First-principles data

Compound, Space group, Case, Functional, Remark, Result
In1 P1, F4̄3m, pure shear stress on the (001) plane in the [110] direction, PBEsol, -, τ_true(γ = 1.4%) 0.60 GPa; τ_true(γ = 3.5%) 1.50 GPa; τ_true(γ = 7%) 2.97 GPa; τ_true(γ = 10.5%) 4.38 GPa; τ_true(γ = 14%) 5.66 GPa; τ_true(γ = 17.5%) 6.79 GPa
amorphous HfO2 with 6.7 OH per nm², -, "reaction O-H* + HfCp(NMe2)3 → O-Hf(C5H5)(NMe2)2* + HNMe2 (HfCp(NMe2)3 = (cyclopentadienyl)tris(dimethylamido)hafnium) at a full inhibitor layer of methanesulfonic acid (bound by MeSO3H + OH* → CH3SO3* + H2O; 4.2 per nm²), 1.19 nm² cell, gas at 10 Pa", transition-state theory on HSE06-D3(BJ)//r²SCAN+rVV10, not checked against measurements; a higher saddle may lie on the way; an unconfirmed saddle; one patch of a glass that a learned potential made; with estimated vibrations, log10(k/s⁻¹) from the adsorbed state at 250 °C -18.1
"layered hexagonal phase of AlN containing magnesium at 16.7% and titanium at 16.7% of the cation sites, constrained to stay flat", -, "σ = 0, single SQS configuration, Al₃₂Mg₈Ti₈N₄₈", r2SCAN, not checked against measurements, unit-cell dimension a 3.370 Å; unit-cell edge c 4.191 Å
nitrided GeO₂ on (001) germanium, -, mean line of the regular Ge atoms inside the Ge in a stack, PBEsol on HSE06 geometries, one small model of the interface, standard deviation of the initial-state Ge 2p core-level shift across atoms 0.05 eV
bare tungsten(110), -, "reaction Mo(NtBu)2(NMe2)2 → Mo(NtBu)(NMe2)2* + NtBu* (Mo(NtBu)2(NMe2)2 = bis(tert-butylimido)bis(dimethylamido)molybdenum) at a full inhibitor layer of 3-hexyne (bound by hexyne → C6H9* + ½ H2; 3.4 per nm²), less one molecule per cell,, surface cell area 1.48 nm², p = 10 Pa", transition-state theory on rev-vdW-DF2//r²SCAN+rVV10, "not checked against measurements; from a constrained structure, not a true saddle; with estimated vibrations", log10(k/s⁻¹) from the adsorbed state at 250 °C -38.7
5-layer stack of BN in Ab Ba Ac Ba Ab stacking, -, "stacking order: bottom → top, anions: uppercase", rev-vdW-DF2, not checked against measurements, cell parameter a (kept at the isolated-layer value) 2.509 Å; interlayer binding energy per unit area per interface 21.26 meV/Å²; dipole potential step (upper vacuum relative to lower vacuum) 0.0 mV; vertical 2D polarization (up is positive) 0.000 pC/m
hexagonal La₂O₃, -, "Al_La, charge -1, spin 1/2, about Cs symmetry, nucleus: La with 7 O at 2.34 to 2.77 Å, 4.09 Å from the atom with the most spin, mean of 2 alike", PBEsol on HSE06 geometries, the cell is far too small for this state, N↑ − N↓ in the atom's Voronoi cell 0.006 electrons
a-InGaZnO₄ at a low density of 4.75 g/cm³, -, nearest metal to an H on metal at an O vacancy holding one H (charge +1), r²SCAN ΔSCF, not checked against measurements; a learned potential made the glass, site-to-site variation (1σ) in the Zn 2p core-level shift across the 4 sites where the atom in question is Zn 0.26 eV
bare Ru(0001), -, "reaction Ru(tmm)(CO)3 → C7H5O3Ru* + H* (by C-H scission; Ru(tmm)(CO)3 = tricarbonyl(trimethylenemethane)ruthenium) at a full inhibitor layer of HCOOH (bound by HCOOH → CHO2* + ½ H2; 7.6 per nm²), 1.57 nm² cell", optB88-vdW//r²SCAN+rVV10, "not checked against measurements; a higher saddle may lie on the way; an unconfirmed saddle; the inhibitors move aside, over an unknown barrier", "transition-state energy relative to the separated reactants 2.55 eV; energy barrier with respect to the adsorbed state 3.23 eV; ΔE‡ shift of the TS level by the inhibitor (inhibited − uninhibited, best site on each) 5.27 eV"
amorphous oxide of In and Ga in the atomic ratio 1:1, -, "O atom (bonded to 2 In and 1 Ga at 1.84 to 2.24 Å), melt-quench model no. 1, without defects", r²SCAN with semicore states, such values missed their lab check; a learned potential made the glass, ¹⁷O quadrupole coupling constant (C_Q) 5.65 MHz
"O/TiN(111) (1 ML in bulk-continuation N sites, 1/3 of the O present as OH)", -, "Cl atom (bonded to B; accepting an H bond from O; one of 3 alike) of intact adsorbed BCl3, surface coverage 1.08 nm⁻²", r²SCAN ΔSCF on r²SCAN+rVV10 geometries, "its lab check passed, but had no case like this; an idealized termination", "Cl 2p3/2 binding energy (referenced to the Fermi level, calibrated to one measured line) 199.32 eV"
the reaction MoOF3* → MoOF2* + F* on Mo(110) precovered with 10.7 O per nm², -, 1.12 nm² cell, RPBE//rev-vdW-DF2, "the layer rearranges into a higher form than its reference, and a lower one may exist; the layer has a lower arrangement that the search missed", activation energy from the adsorbed reactant 0.95 eV